{"formula": "m-HfO2", "case": "Nb–Sc complex (NbHf–ScHf), charge 0", "xc": "DFT-r2SCAN", "remark": "such values missed their lab check, which had only other elements", "initial-state Hf 4f BE shift vs. pristine bulk (one atom, 3.1 Å from defect center) [eV]": 0.09}
{"formula": "fluorinated wurtzite ZnO(10-10) with 11.9 F per nm²", "case": "C atom (bonded to 2 H, C and S) of intact adsorbed EtSH, coverage 0.75 per nm²", "xc": "r2SCAN+rVV10", "remark": "the surface is metastable, as it has a lower form; a bond of the surface opens", "C–H bond length [Å]": 1.09, "carbon–carbon bond length [Å]": 1.51, "C–S bond length [Å]": 1.84, "vertical distance above the highest heavy atom of the adsorbate-free surface [Å]": 1.5}
{"formula": "BaZrO3 perovskite with 2 N on O sites and 1 oxygen vacancy per 8 f.u.", "case": "lowest arrangement found, stress-free, space group Pm", "xc": "r2SCAN+rVV10", "remark": "not checked against measurements", "average Ba–ligand bond length [Å]": 2.954, "d_min of Ba bonds [Å]": 2.758, "effective coordination number (ECN) of barium": 11.2, "maximum barium offset with respect to its site in the ideal structure [Å]": 0.07, "average Zr–ligand bond length [Å]": 2.096, "d_min of Zr bonds [Å]": 1.938}
{"formula": "surface dissociation step CH3CHCC* + * → CH3CCC* + H* on Co/Si-terminated CoSi2(110)", "xc": "optB88-vdW//rev-vdW-DF2", "remark": "not checked against measurements", "ΔE_rxn (species adsorbed separately) [eV]": 0.09}
{"formula": "bare (111)-oriented Ir", "case": "band of the symmetric Mo-O stretch of O bonded to Ir and Mo (one mode per cell) at the reacting site after the step MoO2Cl2 → MoO2Cl* + Cl*, 1.0 nm² cell", "xc": "r2SCAN+rVV10", "remark": "such values missed their lab check in r2SCAN+rVV10; the product may have lower forms", "harm. freq. [1/cm]": 811}
{"formula": "Pt(111) (clean surface)", "case": "ordered monolayer of the amine C18H39N (R-NH2 → RNH2*, R = octadecyl)", "xc": "BEEF-vdW on rev-vdW-DF2 geometries", "remark": "not checked against measurements; a small difference, which magnifies errors", "ΔE_rxn per additional molecule for a coverage change from 3.75 to 4.28 nm⁻² (exothermic if negative) [eV]": -1.3, "ΔE_rxn per additional molecule for a coverage change from 4.28 to 5.00 nm⁻² (exothermic if negative) [eV]": 0.7}
{"formula": "interstitial H in amorphous In-Ga-Zn oxide (In:Ga:Zn = 1:1:2)", "case": "162-atom sample no. 6", "xc": "DD-PBE0 + transition-state theory with r2SCAN prefactors", "remark": "a learned potential made the glass; the activation energy is too high, to judge by measurements", "activation energy for defect diffusion (charge +1, 100–400 °C) [eV]": 1.13, "log₁₀(D₀ / cm² s⁻¹) for charge state +1, 100–400 °C": -1.7}
{"formula": "Mo3Si", "sg": "#223", "case": "Cd diffusion by exchange with a vacancy, on Mo's site, paired with a vacancy of Mo", "xc": "PBEsol on r2SCAN geometries", "remark": "the same calculation in r2SCAN missed its lab check; an upper bound", "Q at fixed vacancy concentration [eV]": 1.93}
{"formula": "amorphous indium-zinc oxide (1:2 In:Zn)", "case": "O atom (neighbours Zn at 1.96 Å (which has 4 O), Zn at 1.99 Å (4 O), In at 2.17 Å (6 O), In at 2.21 Å (5 O); 2.61 Å from the defect) at interstitial H (charge -1; as H on metal; nearest metals Zn at 1.8 Å, In at 2.0 Å, Zn at 2.8 Å, Zn at 3.0 Å and In at 3.0 Å)", "xc": "LAK ΔSCF on r2SCAN geometries", "remark": "not checked against measurements; a learned potential made the glass; usually not the lowest form at this charge; without the cell's charged background, about 0.2 eV higher per unit of positive charge", "O 1s chemical shift in binding energy, referenced to the average of all O sites in the defect-free film [eV]": -0.58}
{"formula": "monoclinic (P21/c) HfO2 with Al on 6.25% of the cation sites and Nb on 6.25% of the cation sites", "case": "clamped to the polar phase's (001) plane at 0% biaxial strain, in its own lowest orientation, one quasi-random Hf28Al2Nb2O64 cell", "xc": "HSE06 on r2SCAN+rVV10 geometries", "remark": "not checked against measurements", "highest occupied state relative to that of the polar Pca2_1 film (anion alignment) [eV]": -0.04, "CBM relative to the polar Pca21 film's CBM, anion-aligned [eV]": -0.06}
{"formula": "HCOOH* decomposition to COOH* and H* on the (0001) face of ruthenium carrying 2.5 acetylacetonate groups per square nanometer", "case": "1.59 nm² cell, acac: acetylacetonate", "xc": "harmonic transition-state theory on RPBE//rev-vdW-DF2", "remark": "any barrier to entering the layer is left out; the saddle is mainly another motion than the bond's breaking", "log10 of the reactive sticking probability at 300 °C, assuming no blocking by the layer": -9.6}
{"formula": "amorphous multicomponent oxide with In, Ga and Zn cations in a mole ratio of 4:1:1", "case": "Zn atom (bonded to 5 O; 3.50 Å from the defect) at interstitial H (charge +1; as a hydroxyl; nearest metals In at 2.5 Å, In at 2.6 Å, In at 2.6 Å, In at 2.7 Å and Ga at 2.8 Å)", "xc": "HSE06 on r2SCAN geometries", "remark": "such values missed their lab check; a learned potential made the glass; the sign means little, as η is near 1", "⁶⁷Zn quadrupole coupling constant (C_Q) [MHz]": -19.0}
{"formula": "H-passivated Si(001)-2×1", "case": "band of the bend of SiH bonded to two Si and Sn (the higher in wavenumber of 2 such; one mode per cell) at the reacting site after the step H* + H* → H2(g) (at neighbouring atoms of two dimers in one row (Si-H and Sn-H)), 2.4 nm² cell", "xc": "r2SCAN+rVV10", "remark": "not checked against measurements; the product may have lower forms", "IR intensity per cell with the field normal to the surface [km/mol]": 0.0}
{"formula": "antiparallel bilayer GeI2 sliding from AbC AcB to AbC BaC stacking", "case": "sites lettered from the bottom, anions in capitals", "xc": "optB86b-vdW", "remark": "not checked against measurements; sensitive to the choice of valence shells", "shear domain-wall energy per unit length in the FK model [eV/nm]": 0.429, "tensile domain wall energy (Frenkel-Kontorova model) [eV/nm]": 0.699, "FK-model width of a tensile domain boundary [nm]": 4.69}
{"formula": "diamond(100)-(2×1), with one H on each dimer atom, after replacing 11.9 H per nm² by Cl", "case": "reaction H(surface) + 1/2 Cl2(g) → Cl(surface) + 1/2 H2(g), 1.01 nm² cell", "xc": "r2SCAN+rVV10", "remark": "this method missed its lab check on metals", "avg. reaction energy, zero to current coverage [eV]": 0.54}
{"formula": "[Ga(CH3N5)2(OH)2(H2O)2]⁺ = [Ga(CH2N5)(CH3N5)(OH)2(H2O)] + H2O + H⁺ (aqueous)", "case": "ligand, in any protonation state: 5-aminotetrazolate", "xc": "PBE0-D3(BJ)/SMD//B3LYP-D4 with no outer waters and a literature proton hydration energy", "remark": "the same calculation in ωB97M-V/SMD missed its lab check; the method's mean absolute error on like measurements is 4.1 log units", "negative base-10 logarithm of the acid dissociation constant at 25 °C": 3.4}
{"formula": "rutile GeO2", "sg": "P42/mnm", "case": "Mn on Ge's site, charge -1, spin 2, about D2h symmetry, nucleus: Ge with 6 O at 1.85 to 1.93 Å, 2.86 Å from the atom with the most spin, mean of 2 alike", "xc": "PBEsol on HSE06 geometries", "remark": "the isotropic part lacks core polarization", "isotropic hyperfine coupling A_iso of the ⁷³Ge nucleus [MHz]": -5.56, "anisotropic ⁷³Ge hyperfine coupling constant b (A∥ = a + 2b) [MHz]": -0.18}
{"formula": "SnS2", "sg": "P-3m1", "case": "1T polytype, in shear on (0001) along [-1100], other stresses relaxed", "xc": "r2SCAN+rVV10", "remark": "the indices depend on the axes' setting, which may be turned 180° about c from the usual one", "true (Cauchy) shear stress when sheared by 1.4% [GPa]": 0.14, "true (Cauchy) shear stress when sheared by 3.5% [GPa]": 0.37, "true (Cauchy) shear stress when sheared by 7% [GPa]": 0.72, "true (Cauchy) shear stress when sheared by 8.8% [GPa]": 0.84, "true (Cauchy) shear stress when sheared by 10.5% [GPa]": 0.92, "true (Cauchy) shear stress when sheared by 12.2% [GPa]": 0.94}
{"formula": "2-atom Ru cluster on Ge(100)-(2×1):H with one H on each dimer atom", "case": "lowest form found, including any reaction with the surface", "xc": "DFT-PBEsol", "remark": "the same calculation in r2SCAN+rVV10 missed its lab check; an atom lies within the surface; it reacts with the surface, and a lower structure may well be missing", "−E_form per atom of the adsorbed cluster, relative to isolated adatoms (positive = stable) [eV]": 0.25, "ΔE per atom relative to bulk metal [eV]": 1.67}
{"formula": "bare Mo(110)", "case": "one impact of a neutral 25 eV Ne atom, incident along the normal, on a line that passes 0.87 Å from Mo at the top and 0.84 Å from Mo 2.1 Å below the top, slab at 0 K, at the moment of the greatest force on the projectile", "xc": "RPBE on r2SCAN geometries", "remark": "not checked against measurements; one trajectory, not a mean", "relative potential energy (reference: substrate at rest, projectile far from the surface) [eV]": 16.45}
{"formula": "surface step SiH3N(CH3)2(ads) → N(CH3)2(ads) + SiH3(ads) on Ni/Si-terminated NiSi(111) with a preadsorbed CH2CHCH2 coverage of 1.7 nm⁻²", "case": "1.16 nm² cell", "xc": "RPBE//rev-vdW-DF2", "E_a,app (from the gas-phase reactant) [eV]": 0.53}
{"formula": "hydroxylated monoclinic ZrO2(-111), with 4.5 bridging OH per nm²", "case": "N atom (in C4H13N2Si; bonded to 2 C and Si, and to Zr of the surface) of the adsorbed product of the step O-H* + SiH(NMe2)3 → O-SiH(NMe2)2* + HNMe2, coverage 0.75 per nm²", "xc": "HSE06 ΔSCF on r2SCAN+rVV10 geometries", "remark": "its lab check passed, but had no case like this; the product may have lower forms", "N 1s BE (vs. E_vac of the adsorbate-free surface, one-point calibration to experiment) [eV]": 403.87}
{"formula": "SiC (polytype 3C, space group F-43m, dopant Se, C-site dopant occupancy 3.12%, concentration 1.5×10²¹ cm⁻³)", "case": "periodic array of neutral dopants, at the undoped r2SCAN lattice, no spin-orbit coupling", "xc": "TASK on r2SCAN geometries", "remark": "not checked against measurements", "number of free electrons per dopant atom": 2}
{"formula": "Ti", "sg": "#194", "case": "He trapped at a vacancy", "xc": "RPBE on rescaled r2SCAN geometries", "remark": "not checked against measurements", "log₁₀(N_vac/N_host) for a trapped He fraction of 0.5 at T = 100 °C": -19.6, "log₁₀(N_vac/N_host) for a trapped He fraction of 0.5 at T = 400 °C": -11.5, "log₁₀(N_vac/N_host) for a trapped He fraction of 0.5 at T = 800 °C": -7.6}